DFT results

Ag in place of one Ni atom 4.4 Å below the Ni-terminated δ-Ni2Si(100) surface, axes b < a < c
functional: rev-vdW-DF2
height of the silver atom over the uppermost atoms of the pristine surface: -4.30 angstrom
off-center displacement of Ag: 0.09 angstrom
closest silver–silicon contact distance: 2.50 angstrom
closest silver–nickel contact distance: 2.59 angstrom
Ag Bader charge: -0.20 e
Δr_max (host atoms): 0.30 angstrom

single Ag-for-Co substitution 3.8 Å under the terminating Si plane of CoSi₂(111)
functional: rev-vdW-DF2
height of the silver atom over the uppermost atoms of the pristine surface: -3.66 angstrom
off-center displacement of Ag: 0.12 angstrom
closest silver–silicon contact distance: 2.51 angstrom
Ag Bader charge: -0.88 e
Δr_max (host atoms): 0.39 angstrom

Ag in place of one Pt atom 4.0 Å below the Si-terminated PtSi(011) surface, axes b < a < c
functional: rev-vdW-DF2
height of the silver atom over the uppermost atoms of the pristine surface: -3.84 angstrom
off-center displacement of Ag: 0.15 angstrom
closest silver–silicon contact distance: 2.50 angstrom
closest silver–platinum contact distance: 2.81 angstrom
Ag Bader charge: -0.17 e
Δr_max (host atoms): 0.09 angstrom

one Ag dopant at a first-layer Rh lattice site of the Rh(100) slab
functional: rev-vdW-DF2
height of the silver atom over the uppermost atoms of the pristine surface: 0.36 angstrom
off-center displacement of Ag: 0.36 angstrom
closest silver–rhodium contact distance: 2.78 angstrom
Ag Bader charge: 0.03 e
Δr_max (host atoms): 0.06 angstrom

Ag in place of one Ti atom 1.3 Å below the Al-terminated γ-TiAl(110) surface, indices of the four-atom cell
functional: rev-vdW-DF2
height of the silver atom over the uppermost atoms of the pristine surface: -0.90 angstrom
off-center displacement of Ag: 0.41 angstrom
closest silver–aluminum contact distance: 2.68 angstrom
closest silver–titanium contact distance: 2.86 angstrom
Ag Bader charge: -1.30 e
Δr_max (host atoms): 0.10 angstrom